{"compound": "scandium tantalum sulfide Sc2TaS6", "space_group": "R-3, no. 148", "system": "(11-23) surface", "method": "r²SCAN+D4", "WF [eV]": 6.42}
{"compound": "Cu-Ag-In compound CuAg5In2", "space_group": "P4/mmm, no. 123", "system": "(111) surface", "method": "r2SCAN", "WF [eV]": 4.29}
{"compound": "Zr2GeTe2", "space_group": "P-3c1", "system": "(0001) surface", "method": "r²SCAN+D4", "WF [eV]": 5.21}
{"compound": "manganese tantalum selenide MnTa3Se6", "space_group": "P6_322, no. 182", "system": "(0001) surface", "method": "r²SCAN+rVV10", "WF [eV]": 3.92}